β-Ga2O3 (space group C2/m), oxygen vacancies, 4-fold coordinated O site, defect charge +2 by HSE06 (partly with r²SCAN force constants) + T-matrix (remark: not checked against measurements; the defect's scattering is probably a little low; a charged defect's resonance can depend on the cell's size; a lower structure may have been missed; this charge state may not be the stable one) → first (lowest) phonon-scattering resonance frequency, from phase shifts, whether sharp or broad 3.3 THz
bare Cu2O(111), surface Cu atom (bonded to O, and to N of the adsorbate; 0.6 Å below the adsorbate-free surface's top heavy atom) beside intact adsorbed aniline, coverage 0.81 per nm² by PBEsol ΔSCF on r²SCAN+rVV10 geometries (remark: its lab check passed, but had no case like this; another termination may be more stable; the surface is metastable, as it has a lower form; includes a rearrangement of the slab; its calibration, in a metal, may not carry over; less sure for a transition metal in a compound) → Cu 2p3/2 binding energy (referenced to the vacuum level of the adsorbate-free surface, calibrated to one measured line) 937.84 eV
Si(100)-(2×1), with one H on each dimer atom, band of the skeletal bend at Si bonded to C, two O and Si (mixed with the motion of the slab's own bonds; the 3rd highest in wavenumber of 3 such; one mode per cell) at the reacting site after the step Si-H* + SiPh(OMe)3 → Si-SiPh(OMe)2* + MeOH, 1.2 nm² cell by GGA-PBEsol (remark: not checked against measurements; the product may have lower forms; less sure, as it couples to atoms that were held; rough, from few k-points) → total in-plane IR intensity per cell (both components added) 7.3 km/mol
the reaction Co(CH3CH(CH3)NC(CH3)NC(CH3)CH3)* → Co* + CH3CH(CH3)NC(CH3)NC(CH3)CH3* on Co/Si-terminated CoSi(100) by r²SCAN+rVV10//rev-vdW-DF2 (remark: this method puts whole depositions too far uphill; the energy of spin polarization is rev-vdW-DF2's; the slab's lower magnetic state isn't used) → reaction energy with each species adsorbed separately 0.68 eV
initially bare amorphous HfO2 surface modified by 7.5 added HBr per nm², recoil ejection of Br from the surface, kick along the outward normal to the Br atom, which has no covalent bonds to the surface and lies 2.23 Å below the highest atom, 1.19 nm² cell at 0 K by r2SCAN meta-GGA (remark: a learned potential made the glass) → Br-H distance at its nearest contact with the surface (before the kick) 2.21 Å, pre-recoil Bader charge Q_B of the Br that receives the kick -0.70 e
aqueous conversion of [Ru(C3H2O4)(OH)(H2O)4]⁻ (octahedral, singlet, ligand bound by 1 carboxyl O) to [Ru(C3H2O4)(OH)(H2O)3]⁻ (octahedral, singlet, ligand bound by 2 carboxyl O), balanced by liquid water; ligand, in any protonation state: malonate by LC-ωPBE-D3(BJ)/SMD//B3LYP-D4 with no outer waters (remark: not checked against measurements) → ΔG° at 25 °C -21.5 kJ/mol
amorphous GaZnO_x (Ga/Zn = 2/1), O atom (neighbours Ga at 1.83 Å (which has 3 O), Ga at 1.98 Å (5 O), Ga at 2.07 Å (5 O); 2.87 Å from the defect) at an O vacancy (charge 0; the missing O was bonded to 2 Ga and 1 Zn; nearest metals Ga at 1.5 Å, Ga at 1.6 Å, Zn at 1.6 Å, Zn at 3.7 Å and Ga at 3.8 Å) by LAK ΔSCF on r²SCAN geometries (remark: not checked against measurements; a learned potential made the glass) → O 1s BE shift vs. mean O BE of the defect-free film -0.76 eV
initially bare Mo(100), after adsorbing 10.1 Br per nm², 0.79 nm² cell by rev-vdW-DF2//r²SCAN+rVV10 (remark: r2SCAN+rVV10 missed its lab check on level shifts; r2SCAN+rVV10's magnetism here may be an artefact) → WF 4.77 eV, work function change relative to the unmodified surface 0.42 eV
the reaction HfCp(NH)* → Hf(Cp)* + NH* on Hf/N-terminated HfN(100) by rev-vdW-DF2 → d(Hf–N) at the transition state for the bond being cleaved 3.17 Å, rigid-slab imaginary frequency at the first-order saddle point, given as a positive number 122 cm^-1, net QTAIM charge on the adsorbate in the transition state -0.65 e, E_ZPE(TS) − E_ZPE(IS) 0.00 eV
SiH3CH3* dissociation to SiH2CH3* + H* on the (111) face of Si-terminated CoSi2 carrying 5.4 CH3 per nm², surface cell area 1.12 nm² by harmonic transition-state theory on rev-vdW-DF2 (remark: this method missed its lab check on clean surfaces' barriers; the surface itself rearranges; DFT didn't follow the whole path) → log10 of the forward rate coefficient in s⁻¹ at 200 °C 6.6, log10 of the forward rate coefficient in s⁻¹ at 300 °C 7.5, log10 of the forward rate coefficient in s⁻¹ at 400 °C 8.2, log10 of the reverse rate constant in s⁻¹ at 300 °C, per site at unit coverages 1.2, log10 of the unblocked reaction probability per gas-surface encounter at 300 °C (no blocking by the layer) -4.7
complex of one oxygen vacancy and 2 fluorine atoms near the interface of amorphous SiO2 on single-layer MoS2, within non-crystalline SiO2, 1.8 Å from interface no. 1 by HSE06+D3(BJ) (remark: one site in one model; includes a wider rearrangement of the stack; not checked against measurements) → binding energy (positive if bound) relative to 2 separate atoms of interstitial F 6.9 Å into the amorphous SiO2 (Fermi level at the VBM of monolayer MoS2) 7.99 eV
MgZn3Se4 (magnesium zinc selenide) (space group P-43m), yttrium substituting for magnesium, atomically ordered alloy by HSE06 hybrid DFT → r_min(Y–Se), charge state q = +1 2.69 Å, off-center displacement of Y (charge state +1) 0.01 Å
BH2 adsorbed on Ru(0001) precovered with 3.1 Me-amd per nm², 1.59 nm² cell, Me-amd: N,N'-dimethylacetamidinate by optB88-vdW//rev-vdW-DF2 (remark: the same calculation in rev-vdW-DF2 missed its lab check on clean surfaces; the clean surface's cell may differ in width) → ΔΔE_ads vs. clean surface (positive = weaker binding) 0.19 eV
Si2Cl6 on δ-Ni2Si(100) in the b < a < c setting, Ni-terminated, precovered with Cl (3.8 nm⁻²), surface cell area 1.05 nm² by RPBE//rev-vdW-DF2 (remark: the same calculation in rev-vdW-DF2 missed its lab check on clean surfaces; the layer rearranges into a higher form than its reference, and a lower one may exist) → ΔE_ads (negative for stable adsorption) 0.46 eV, ΔΔE_ads vs. clean surface (positive = weaker binding) 0.19 eV
H adatom on Hf(0001) by transition-state theory on RPBE with PBEsol's prefactor (remark: the same calculation in r2SCAN+rVV10 missed its lab check on barriers; the slab's magnetism may be an artefact) → surface-diffusion hop rate per path, lowest-barrier direction, 25 °C 5.8e+08 s⁻¹, surface-diffusion hop rate per path, lowest-barrier direction, 100 °C 4.6e+09 s⁻¹, surface-diffusion hop rate per path, lowest-barrier direction, 250 °C 4.9e+10 s⁻¹, surface-diffusion hop rate per path, lowest-barrier direction, 400 °C 1.9e+11 s⁻¹
TaN (tantalum nitride) (space group P-6m2), gallium diffusion by exchange with a vacancy, occupying the N lattice site, associated with a missing N atom by RPBE on r²SCAN geometries (remark: not checked against measurements; activation energies built on it missed their lab check) → migration barrier within the (001) plane 3.76 eV, E_m (3D), upper bound 5.49 eV, peak energy of the highest impurity–vacancy exchange step, measured from the most strongly bound impurity–vacancy pair 2.24 eV
BaF2 (barium fluoride) (space group Fm-3m), CaF2 prototype, tensile axis ∥ [100], all other σ_ij = 0 by r2SCAN meta-GGA → frequency of the softest non-translational phonon mode in a small supercell under 10% tensile strain (negative values denote imaginary modes) 1.87 THz, frequency of the softest non-translational phonon mode in a small supercell under 15% tensile strain (negative values denote imaginary modes) 1.75 THz
OH⁻-induced splitting of the Si–N bond of the water-solvated silicon nitride cluster SiF3-N(SiH3)2, etchant at 1 mol/L, no additional explicit waters, associative path by ωB97M-V/SMD//B3LYP-D4 (remark: this method missed its lab check; with so few waters the separated reactants lie too high, so the etchant seems too reactive) → ΔG of the reactant complex vs. separated reactants (25 °C) 15.6 kJ/mol, Gibbs free energy of the intermediate (adduct) relative to the separated reactants at 25 °C -136.5 kJ/mol, G(TS2) − G(separated reactants) for Si–N bond breaking with H transfer at 25 °C -36.4 kJ/mol, Gibbs free energy change from the separated reactants to the product complex at 25 °C -110.9 kJ/mol
reaction C2H6* → 2 CH3* on Al/Cu-terminated θ-CuAl2(101) by harmonic transition-state theory on optB88-vdW//rev-vdW-DF2 (remark: the same calculation in rev-vdW-DF2 missed its lab check on barriers) → log10 of the forward rate coefficient in s⁻¹ at 200 °C -11.6, log10 of the forward rate coefficient in s⁻¹ at 300 °C -7.3, log10 of the forward rate coefficient in s⁻¹ at 400 °C -4.3, log10 of the reverse rate constant in s⁻¹ at 300 °C, per site at unit coverages -7.7, log10 γ at 300 °C, γ = reaction probability per gas-surface collision -19.0
Pca2₁ HfO2 with 6.25% Tb on cation sites, compensated by vacancies on 1.56% of O sites, fully relaxed (zero stress), one Hf30Tb2O63 SQS realization, single ferroelectric domain, Voigt axes 1 ∥ long lattice vector and 3 ∥ P counted from fluorite by DFT-LDA (remark: not checked against measurements) → C11 405 GPa, C22 397 GPa, C33 387 GPa, C23 135 GPa, C13 133 GPa, C12 166 GPa
N substituting for O near the a-SiO2/a-InGaZnO4 interface, 5.5 Å into the amorphous SiO2 from interface 1, at a site bonded to 2 Si, Fermi level at the VBM of amorphous InGaZnO4, against N2 molecules and O2 molecules by HSE06 hybrid DFT (remark: one site in one model; not checked against measurements) → ΔE_f, charge state +1 4.26 eV, ΔE_f, charge state 0 5.38 eV, ΔE_f, charge state -1 8.24 eV
slab model of the monoclinic ZrO2 (-111) surface (P21/c, free-standing, 6 cation layers), clean surfaces, 1 Zn substituting for Zr and 1 O vacancy per 44 Å² cell, dopants in the surface cation layer by r²SCAN+rVV10 (remark: not checked against measurements; the k-mesh can miss a band edge) → ionization potential (IP) at the face nearest the dopants 6.89 eV, E_vac − E_VBM at the far surface 6.81 eV, electron affinity (E_vac − E_C), near-dopant face 3.02 eV, electron affinity of the far surface 2.93 eV, calculated band gap (counting any surface states) 3.87 eV
amorphous In-Ga-Zn oxide (In:Ga:Zn = 1:4:1), O atom (bonded to 2 Ga and 1 Zn; 3.56 Å from the defect) at interstitial H (charge +1; as a hydroxyl; nearest metals Zn at 2.5 Å, Ga at 2.5 Å, Ga at 2.6 Å, Zn at 2.6 Å and Ga at 2.7 Å) by r2SCAN meta-GGA (remark: not checked against measurements; a learned potential made the glass; without the cell's charged background, about 0.2 eV higher per unit of positive charge; with the core hole its sign may differ) → initial-state O 1s core-level shift (CLS) from the mean O binding energy in the defect-free film 0.07 eV, O 1s binding energy shift in the initial-state approximation, relative to the same atom without the defect 0.12 eV
non-polar orthorhombic (Pbcn) HfO2 with Y on 6.25% of the cation sites and V on 6.25% of the cation sites, stress-free, one quasi-random Hf28Y2V2O64 cell by r²SCAN+rVV10 (remark: not checked against measurements) → pseudocubic short-axis length 4.912 Å, intermediate-length cell edge in the pseudocubic setting 5.182 Å, largest of the three pseudocubic cell lengths 5.699 Å